Computed values

r2SCAN+rVV10 run on CsKPdP2 in Cmcm, (110) surface finished: ionization potential = 1.93 eV
r2SCAN+rVV10 run on CsPrMgS3 in Cmcm, (010) surface (remark: 4f levels left out) finished: ionization potential = 3.63 eV
r2SCAN+rVV10 run on irarsite (IrAsS) in P213, (100)-oriented surface finished: ionization potential = 5.24 eV
r2SCAN+rVV10 run on ordered Cd0.5Zn0.5S(11-20) slab in R3m finished: ionization potential = 6.22 eV
r2SCAN run on Bi2Ca3O8(101) slab in I41/a finished: ionization potential = 5.49 eV
r2SCAN run on copper tantalum telluride (Cu3TaTe4) in P-42m, (001)-oriented surface finished: ionization potential = 4.59 eV
r2SCAN run on SnGa4O8(20-1) slab in C2/m finished: ionization potential = 8.06 eV
r2SCAN run on mercurous molybdate (Hg2MoO4) in P21/c, (102)-oriented surface finished: ionization potential = 6.69 eV